Within r²SCAN+rVV10, a 3-atom Ir cluster on monolayer WS2 (lowest form found, unreacted with the surface) (remark: this method missed its lab check) is found to have a binding energy per atom against isolated adatoms (positive if bound) of 1.17 eV, an energy per atom relative to the bulk metal of 3.61 eV and a binding energy per atom against free atoms (positive if bound) of 3.97 eV.
a 2-atom Ru cluster on TiN(111), with a full layer of NH in the places of the next N (lowest form found, unreacted with the surface) was studied in RPBE (remark: the same calculation in r2SCAN+rVV10 missed its lab check; rests on an intact structure that is metastable against reacting with the surface; an idealized termination), where its binding energy per atom against isolated adatoms (positive if bound) equals -0.03 eV, its energy to detach one atom as an isolated adatom equals -0.06 eV, its energy per atom relative to the bulk metal equals 3.53 eV and its binding energy per atom against free atoms (positive if bound) equals 2.44 eV.
a 4-atom W cluster on monolayer MoSe2 (lowest form found, unreacted with the surface) was studied in HSE06+D3(BJ)//r²SCAN+rVV10 (remark: the same calculation in r2SCAN+rVV10 missed its lab check; rests on an intact structure that is metastable against reacting with the surface; the program warned about an electronic state), where its binding energy per atom against isolated adatoms (positive if bound) equals 2.54 eV, its binding energy per atom against free atoms (positive if bound) equals 4.32 eV and its energy to split into adsorbed clusters of 2 and 2 atoms equals 5.62 eV.
a 5-atom Ag cluster on monolayer MoS2 (lowest form found, unreacted with the surface) was studied in PBEsol (remark: the same calculation in r2SCAN+rVV10 missed its lab check), where its binding energy per atom against isolated adatoms (positive if bound) equals 0.95 eV, its energy to detach one atom as an isolated adatom equals 1.27 eV, its energy per atom relative to the bulk metal equals 1.31 eV, its binding energy per atom against free atoms (positive if bound) equals 1.78 eV and its energy to split into adsorbed clusters of 3 and 2 atoms equals 1.49 eV.
Within r²SCAN+rVV10, Ni_4 cluster on 1L-WSe2 (most stable configuration found, no reaction with the surface) (remark: this method missed its lab check; rests on an intact structure that is metastable against reacting with the surface) is found to have a binding energy per atom against isolated adatoms (positive if bound) of 0.16 eV, an energy to detach one atom as an isolated adatom of 0.21 eV, an energy per atom relative to the bulk metal of 2.10 eV, a binding energy per atom against free atoms (positive if bound) of 2.75 eV and an energy to split into adsorbed clusters of 2 and 2 atoms of 0.48 eV.
Within PBEsol, 6-atom Ru cluster on the unpassivated (001) surface of β-Mo2N-type tetragonal W2N (most stable configuration found, no reaction with the surface) (remark: the same calculation in r2SCAN+rVV10 missed its lab check; a larger cell may hold a lower, longer shape; rests on an intact structure that is metastable against reacting with the surface; the surface is metastable, as it has a lower form; the flat form isn't level) is found to have a binding energy per atom against isolated adatoms (positive if bound) of 0.22 eV, an energy to detach one atom as an isolated adatom of -0.24 eV, an energy per atom relative to the bulk metal of 0.94 eV, a binding energy per atom against free atoms (positive if bound) of 6.83 eV, an energy to split into adsorbed clusters of 4 and 2 atoms of 0.76 eV and an energy to split into adsorbed clusters of 3 and 3 atoms of 0.68 eV.
cluster of 6 Rh atoms on Ir(111) (most stable configuration found, no reaction with the surface) was studied in r²SCAN+rVV10 (remark: this method missed its lab check; a larger cell may hold a lower, longer shape), where its binding energy per atom against isolated adatoms (positive if bound) equals 0.69 eV, its energy to detach one atom as an isolated adatom equals 1.04 eV, its energy per atom relative to the bulk metal equals 0.61 eV, its binding energy per atom against free atoms (positive if bound) equals 5.18 eV, its energy to split into adsorbed clusters of 4 and 2 atoms equals 1.47 eV and its energy to split into adsorbed clusters of 3 and 3 atoms equals 1.21 eV.
a cluster of 3 rhodium atoms on the (101) face of α-cristobalite SiO2 bearing 4.9 silicon-bound CH3 groups per square nanometer (most stable configuration found, no reaction with the surface) was studied in r²SCAN+rVV10 (remark: this method missed its lab check; an atom lies within the surface; rests on an intact structure that is metastable against reacting with the surface), where its binding energy per atom against isolated adatoms (positive if bound) equals 0.78 eV and its energy to detach one atom as an isolated adatom equals 1.63 eV.